{"compound": "amorphous SiO2 with 4.1 OH/nm²", "system": "band of the symmetric N-C stretch of CH3 bonded to N (mixed with the rock of CH3 bonded to N; one mode per cell) at the reacting site after the step O-H* + O-Hf(C5H5)(NMe2)2* → (O)2Hf(C5H5)(NMe2)* + HNMe2 (earlier: HfCp(NMe2)3 binds at O-H and loses NMe2 as HNMe2), 1.5 nm² cell", "method": "GGA-PBEsol", "remark": "not checked against measurements; one small patch, and a learned potential made the glass; the product may have lower forms; rough, from few k-points", "sum of the two in-plane components of the infrared intensity per cell [km/mol]": 96}
{"compound": "NiAl", "space_group": "Pm-3m, no. 221", "system": "Mg diffusion by exchange with a vacancy, on Ni's site, paired with a vacancy of Ni", "method": "RPBE on r²SCAN geometries", "remark": "not checked against measurements; an upper bound; activation energies built on it missed their lab check", "migration barrier in all three dimensions [eV]": 2.45, "maximum saddle-point energy of the dopant-moving jumps, with the lowest dopant–vacancy pair as zero [eV]": 1.14}